DFT results

When Ga₂AlAs₂Sb (space group P3m1) is calculated with GGA-PBEsol, the shear modulus (Hill average) is 33.80 GPa, the Young's modulus (Hill average) is 85.97 GPa, the elastic constant C11 is 110.5 GPa, the elastic constant C12 is 44.30 GPa, the elastic constant C13 is 30.63 GPa and the elastic constant C33 is 133.3 GPa.
When MnNbGaC (space group P-6m2) is calculated with PET-OMat-S (machine-learned potential), the shear modulus (Hill average) is 94.94 GPa, the Young's modulus (Hill average) is 234.9 GPa, the elastic constant C11 is 270.4 GPa, the elastic constant C12 is 93.14 GPa, the elastic constant C13 is 95.87 GPa and the elastic constant C33 is 233.0 GPa.
We ran SevenNet-l3i5 (machine-learned potential) on BaFeCoP2 (space group F222) and found that its shear modulus (Hill average) is 45.21 GPa, its Young's modulus (Hill average) is 115.8 GPa, its highest zone-centre vibration of the computed cell is 406.3 cm⁻¹, its energy relative to the I-4m2 order is -9.547 meV/atom, its Poisson's ratio (Hill average) is 0.281 and its longitudinal speed of sound in a polycrystal is 5.061 km/s.
When Cu₂Nb₂SeS₅ (space group Cm) is calculated with SevenNet-0 (machine-learned potential), the shear modulus (Hill average) is 23.77 GPa, the Young's modulus (Hill average) is 64.55 GPa, the Poisson's ratio (Hill average) is 0.358, the longitudinal speed of sound in a polycrystal is 4.477 km/s, the transverse speed of sound in a polycrystal is 2.106 km/s and the elastic Debye temperature is 273.8 K.
When Au3Mg (space group I4/mmm) is calculated with SevenNet-0 (machine-learned potential), the shear modulus (Hill average) is 8.75 GPa, the Young's modulus (Hill average) is 25.57 GPa, the elastic constant C11 is 123.7 GPa, the elastic constant C12 is 101.8 GPa, the elastic constant C13 is 100.9 GPa and the elastic constant C33 is 127.0 GPa.
When Hf2Ti2C3O (space group R-3m) (at 15 GPa) is calculated with PET-OMAD-S (machine-learned potential), the shear modulus (Hill average) is 173.4 GPa, the Young's modulus (Hill average) is 431.7 GPa, the elastic constant C11 is 521.5 GPa, the elastic constant C12 is 161.3 GPa, the elastic constant C13 is 182.9 GPa and the elastic constant C33 is 442.3 GPa.
We ran PET-MAD-S 1.6 (machine-learned potential) on Hf₄N₃ (space group R3̄m) and found that its shear modulus (Hill average) is 126.8 GPa, its Young's modulus (Hill average) is 313.7 GPa, its elastic constant C11 is 359.0 GPa, its elastic constant C12 is 97.52 GPa, its elastic constant C13 is 130.3 GPa and its elastic constant C33 is 353.0 GPa.
When Na₃RuF₇ (space group Cm) is calculated with SevenNet-l3i5 (machine-learned potential), the shear modulus (Hill average) is 10.08 GPa, the Young's modulus (Hill average) is 27.00 GPa, the Poisson's ratio (Hill average) is 0.339, the longitudinal speed of sound in a polycrystal is 3.616 km/s, the transverse speed of sound in a polycrystal is 1.784 km/s and the elastic Debye temperature is 244.8 K.
We ran PET-OMat-S (machine-learned potential) on CsK5P2 (space group P3m1) and found that its shear modulus (Hill average) is 5.07 GPa, its Young's modulus (Hill average) is 13.45 GPa, its elastic constant C11 is 19.62 GPa, its elastic constant C12 is 12.68 GPa, its elastic constant C13 is 6.68 GPa and its elastic constant C33 is 25.24 GPa.
When A-type Y₂O₃ (space group P3̄m1) is calculated with GGA-PBEsol, the shear modulus (Hill average) is 51.32 GPa, the Young's modulus (Hill average) is 138.3 GPa, the elastic constant C11 is 258.9 GPa, the elastic constant C12 is 149.4 GPa and the elastic constant C13 is 101.3 GPa. Measurements on Y2O3 (Ia-3) find a shear modulus of 69.6 GPa (ceramic, 298 K, extrapolated to zero porosity). Measurements on Y2O3 (cubic, Ia-3) find a Young's modulus of 165 GPa (ceramic).
We ran PET-OMat-S (machine-learned potential) on TiFe₂Ga₅ (space group I4/mmm) and found that its shear modulus (Hill average) is 44.74 GPa, its Young's modulus (Hill average) is 117.6 GPa, its elastic constant C11 is 156.0 GPa, its elastic constant C12 is 103.9 GPa, its elastic constant C13 is 80.64 GPa and its elastic constant C33 is 122.6 GPa.
When PbBiAsS₅ (space group P1̄) is calculated with GGA-PBEsol, the shear modulus (Hill average) is 17.11 GPa, the Young's modulus (Hill average) is 41.86 GPa, the Poisson's ratio (Hill average) is 0.223, the longitudinal speed of sound in a polycrystal is 2.925 km/s and the transverse speed of sound in a polycrystal is 1.747 km/s.
We ran r2SCAN meta-GGA on Ru₂Co₂Cu (space group I4mm) (remark: doubtful) and found that its shear modulus (Hill average) is 95.97 GPa, its Young's modulus (Hill average) is 250.3 GPa, its elastic constant C11 is 339.5 GPa, its elastic constant C12 is 139.0 GPa, its elastic constant C13 is 183.1 GPa and its elastic constant C33 is 239.9 GPa.
When SnSe2 (space group R-3m) is calculated with HSE06+D3, the shear modulus (Hill average) is 14.53 GPa, the Young's modulus (Hill average) is 36.49 GPa, the elastic constant C11 is 106.9 GPa, the elastic constant C12 is 26.21 GPa, the elastic constant C13 is 6.40 GPa and the elastic constant C33 is 17.03 GPa.
When BePbN2 (space group I-42d) (on the lattice of BeGeN2) is calculated with GGA-PBEsol, the shear modulus (Hill average) is 78.76 GPa, the Young's modulus (Hill average) is 220.3 GPa, the elastic constant C11 is 427.4 GPa, the elastic constant C12 is 352.9 GPa and the elastic constant C13 is 319.2 GPa.
We ran GGA-PBEsol on ordered Rb₀.₅K₂.₅As (space group P3m1) and found that its shear modulus (Hill average) is 6.53 GPa, its Young's modulus (Hill average) is 16.93 GPa, its elastic constant C11 is 24.22 GPa, its elastic constant C12 is 12.82 GPa, its elastic constant C13 is 5.13 GPa and its elastic constant C33 is 30.28 GPa.
When MgTa₂S₄ (space group Imm2) is calculated with SevenNet-0 (machine-learned potential), the shear modulus (Hill average) is 32.59 GPa, the Young's modulus (Hill average) is 87.85 GPa, the Poisson's ratio (Hill average) is 0.348, the longitudinal speed of sound in a polycrystal is 4.601 km/s, the transverse speed of sound in a polycrystal is 2.221 km/s and the elastic Debye temperature is 281.2 K.
When Si3Ge2Sn (space group I-4m2) is calculated with SevenNet-0 (machine-learned potential), the shear modulus (Hill average) is 22.56 GPa, the Young's modulus (Hill average) is 60.32 GPa, the elastic constant C11 is 95.31 GPa, the elastic constant C12 is 40.24 GPa, the elastic constant C13 is 47.27 GPa and the elastic constant C33 is 95.83 GPa.
When Ag₄Ge (space group P4/nbm) is calculated with PET-OMAD-S (machine-learned potential), the shear modulus (Hill average) is 15.22 GPa, the Young's modulus (Hill average) is 43.39 GPa, the elastic constant C11 is 107.3 GPa, the elastic constant C12 is 90.32 GPa, the elastic constant C13 is 92.82 GPa and the elastic constant C33 is 106.8 GPa.
When Sr₂SbI (space group R3̄m) is calculated with PET-OMat-S (machine-learned potential), the shear modulus (Hill average) is 12.13 GPa, the Young's modulus (Hill average) is 30.53 GPa, the elastic constant C11 is 43.40 GPa, the elastic constant C12 is 14.21 GPa, the elastic constant C13 is 12.24 GPa and the elastic constant C33 is 29.43 GPa.
When Sr₃Ga₂O₆ (space group R3̄c) is calculated with MACE-MPA-0 (machine-learned potential), the shear modulus (Hill average) is 23.15 GPa, the Young's modulus (Hill average) is 62.15 GPa, the elastic constant C11 is 119.5 GPa, the elastic constant C12 is 78.87 GPa, the elastic constant C13 is 30.29 GPa and the elastic constant C33 is 93.88 GPa.
We ran MACE-MPA-0 (machine-learned potential) on Ti₂IrCo (space group R3̄m) and found that its shear modulus (Hill average) is 34.89 GPa, its Young's modulus (Hill average) is 98.50 GPa, its Poisson's ratio (Hill average) is 0.412, its longitudinal speed of sound in a polycrystal is 4.816 km/s, its transverse speed of sound in a polycrystal is 1.867 km/s and its elastic Debye temperature is 259.1 K.
When MnFeCo₃Ni₃ (space group C2/m) (with the lattice vectors of MnFePd₃Ni₃) is calculated with SevenNet-0 (machine-learned potential), the shear modulus (Hill average) is 26.34 GPa, the Young's modulus (Hill average) is 72.60 GPa, the Poisson's ratio (Hill average) is 0.378, the longitudinal speed of sound in a polycrystal is 4.265 km/s, the transverse speed of sound in a polycrystal is 1.887 km/s and the elastic Debye temperature is 269.6 K.
We ran GGA-PBEsol on Li2Ga2O3Te (space group C2) and found that its shear modulus (Hill average) is 13.46 GPa, its Young's modulus (Hill average) is 37.27 GPa, its Poisson's ratio (Hill average) is 0.385, its longitudinal speed of sound in a polycrystal is 4.243 km/s and its transverse speed of sound in a polycrystal is 1.837 km/s.
When NiIn2S4 (space group I-4) is calculated with MACE-MPA-0 (machine-learned potential), the shear modulus (Hill average) is 11.66 GPa, the Young's modulus (Hill average) is 30.32 GPa, the elastic constant C11 is 29.48 GPa, the elastic constant C12 is 24.97 GPa, the elastic constant C13 is 18.99 GPa and the elastic constant C33 is 44.53 GPa.
When Ti₂GeAs₃ (space group P4̄m2) is calculated with PET-MAD-S 1.6 (machine-learned potential), the shear modulus (Hill average) is 61.64 GPa, the Young's modulus (Hill average) is 154.3 GPa, the elastic constant C11 is 171.9 GPa, the elastic constant C12 is 86.24 GPa, the elastic constant C13 is 52.45 GPa and the elastic constant C33 is 204.5 GPa.
When CsSiH (space group P21/m) is calculated with PET-MAD-S 1.6 (machine-learned potential), the shear modulus (Hill average) is 10.04 GPa, the Young's modulus (Hill average) is 25.22 GPa, the Poisson's ratio (Hill average) is 0.256, the longitudinal speed of sound in a polycrystal is 3.039 km/s, the transverse speed of sound in a polycrystal is 1.741 km/s and the elastic Debye temperature is 191.8 K.
When CaPt4Ag (space group F-43m) is calculated with PET-OMat-S (machine-learned potential), the shear modulus (Hill average) is 44.07 GPa, the Young's modulus (Hill average) is 119.8 GPa, the elastic constant C11 is 186.6 GPa, the elastic constant C12 is 119.5 GPa, the elastic constant C44 is 52.88 GPa and the Poisson's ratio (Hill average) is 0.359.
We ran SevenNet-0 (machine-learned potential) on Y₂ScIrAl₃Sn₂ (space group Amm2) and found that its shear modulus (Hill average) is 20.50 GPa, its Young's modulus (Hill average) is 55.94 GPa, its Poisson's ratio (Hill average) is 0.365, its longitudinal speed of sound in a polycrystal is 3.907 km/s, its transverse speed of sound in a polycrystal is 1.804 km/s and its elastic Debye temperature is 217.6 K.
We ran rigid-ion Morse (force field) on SrCaSn₂O₆ (space group Pmn2₁) and found that its shear modulus (Hill average) is 87.64 GPa, its Young's modulus (Hill average) is 221.3 GPa, its Poisson's ratio (Hill average) is 0.263, its longitudinal speed of sound in a polycrystal is 6.761 km/s, its transverse speed of sound in a polycrystal is 3.835 km/s and its elastic Debye temperature is 542.0 K.
We ran GGA-PBEsol on InAl₄P₄As (space group Imm2) and found that its shear modulus (Hill average) is 40.79 GPa, its Young's modulus (Hill average) is 104.6 GPa, its Poisson's ratio (Hill average) is 0.282, its Vickers hardness (empirical estimate) is 6.159 GPa and its longitudinal speed of sound in a polycrystal is 6.471 km/s.
We ran GGA-PBEsol on Ga5P2AsSb2 (space group I-4m2) and found that its shear modulus (Hill average) is 39.52 GPa, its Young's modulus (Hill average) is 98.84 GPa, its elastic constant C11 is 127.5 GPa, its elastic constant C12 is 23.67 GPa and its elastic constant C13 is 47.25 GPa.